First-principles data

DFT (r2SCAN) gives Sc2Mo4Co3C3 (space group C2/c) a volume of 13 Å³ per atom.
DFT (r2SCAN) predicts that the Mössbauer hyperfine parameters of 151Eu in EuSiF6 (space group No. 166) has an isomer shift against EuF3 (Eu) of -16.9 mm/s, a quadrupole coupling (Eu) of 1.73 mm/s, a field gradient Vzz (Eu) of 1.37 ×10²¹ V/m² and a field gradient's asymmetry (Eu) of 0.00.
DFT (r2SCAN) gives Ga4As3N (space group P-43m) a reflectance (450 nm) of 34 %, a reflectance (550 nm) of 29 %, a reflectance (633 nm) of 28 % and a reflectance (650 nm) of 28 %.
DFT (r2SCAN) predicts that RbK2HoV2O8 (space group No. 164) has a mean electron mass of 1.70 electron masses.
DFT (r2SCAN) gives Mg2Pt2Al (space group No. 71) a mean Bader basin volume (Mg) of 6.0 Å³, a mean Bader basin volume (Pt) of 33.1 Å³ and a mean Bader basin volume (Al) of 8.1 Å³.
r2SCAN+rVV10 predicts that LaAmCl6 (space group No. 174) has an electron mass (along c) of 32 m_e.
r2SCAN+rVV10 gives SnAs4Se7 (space group P-3m1) a calculated band gap of 0.3 eV.
DFT (r2SCAN) predicts that MgIn19 (space group No. 123) has a volume of 26 Å³ per atom.
r2SCAN+rVV10 gives TiSeS (space group No. 11) a permittivity at 633 nm (ε1) of -2.0 and a permittivity at 633 nm (ε2) of 15.
DFT (r2SCAN) predicts that rhombohedral zinc chloroborate boracite has an energy of formation of -2.4 eV per atom.
r2SCAN+U gives LiAmVF6 (space group No. 163) an energy of formation of -3.5 eV per atom.
DFT (r2SCAN) gives Ca2Pd2Au (space group No. 71) a field gradient Vzz (Ca) of -1.81 ×10²¹ V/m², a field gradient's asymmetry (Ca) of 0.77, a quadrupole coupling size (Ca) of 1.78 MHz, a highest NQR line (Ca) of 0.358 MHz, a field gradient Vzz (Pd) of 13.9 ×10²¹ V/m² and a field gradient's asymmetry (Pd) of 0.43.